Calculated properties

Crystal  Symmetry  Theory  Result
Am2ON  R-3m  r²SCAN  Am local moment 5.85 Bohr magnetons; O local moment -0.11 Bohr magnetons; N local moment -0.31 Bohr magnetons
Pt₂Te₃  R-3c  r²SCAN+rVV10  calculated bandgap 0.00 eV
CaTiN₂  P4/nmm  r²SCAN  magnitude of CQ(Ti) 3.19 MHz; highest Ti NQR frequency 0.683 MHz
Y₂PtAu₃  Pmm2  r²SCAN  reflectivity at 450 nm 37 %; reflectivity at 550 nm 40 %; reflectivity at 633 nm 58 %; reflectivity at 650 nm 60 %
Cs₂HgTl₂Te₂  C2/m  r²SCAN+rVV10 shifted to the HSE06 gap  calculated absorption onset relative to the band gap 0.51 eV; direct absorption onset at α = 10 μm⁻¹ 1.96 eV
Y₂TeO₆  P321  r²SCAN  O 2p orbital occupancy per atom 5.0; centre of gravity of the occupied O 2p states with respect to the top of the valence band -1.89 eV
Ru₄CuGa₅  P4/mmm  r²SCAN  heat of formation -0.29 eV/atom
C₇H₉NOS  P2₁/c  r²SCAN+rVV10 shifted to the HSE06 gap  direct absorption onset at α = 1 μm⁻¹ 4.71 eV; calculated absorption onset relative to the band gap 0.01 eV; direct absorption onset at α = 10 μm⁻¹ 4.83 eV; direct absorption coefficient at 589 nm 0.00 per μm; ideal PCE at 0.5 μm absorber thickness (direct transitions only) 0.0 %
Zr2IrAl3  P63/mmc  r²SCAN  bulk resistivity times mean free path along the axis where the product is largest 35.2 ×10⁻¹⁶ Ω m²; transport spin polarisation -2 %
Ba₅LaIn₆  Immm  r²SCAN  heat of formation -0.55 eV/atom
Ca2CuAu3Ga4  P-4m2  r²SCAN  Vzz at the Ca nucleus 1.06 ×10²¹ V/m²; asymmetry parameter of the electric field gradient at Ca 0.03; magnitude of CQ(Ca) 1.05 MHz; highest Ca NQR frequency 0.224 MHz; Vzz at the Cu nucleus 1.04 ×10²¹ V/m²; asymmetry parameter of the electric field gradient at Cu 0.00
Ba₁₄SrIr  Imm2  r²SCAN  electronic DOS at the Fermi energy 0.83 per eV per atom
hexagonal lithium tetrahydridoborate  P6₃mc  r²SCAN shifted to the HSE06 gap  n⊥c (λ = 589 nm) 1.56; refractive index n in the crystallographic c direction at λ = 589 nm 1.53
Ca2MgSbAs  Cmc21  r²SCAN+rVV10  stiffness coefficient c11 100 GPa; stiffness coefficient c12 29.9 GPa; stiffness coefficient c13 31.6 GPa; stiffness coefficient c22 75.4 GPa; stiffness coefficient c23 23.4 GPa; stiffness coefficient c33 64.8 GPa
Ti₃Ta₂B₆  Cmmm  r²SCAN  shear modulus G 224 GPa; Young's modulus E 523 GPa; Poisson's ratio σ 0.16; theoretical density 8.41 g cm⁻³; bulk modulus (K) 259 GPa; universal elastic anisotropy index 0.10
Sr2TeS  P4/mmm  r²SCAN+rVV10  splitting of the top two valence bands 0.00 eV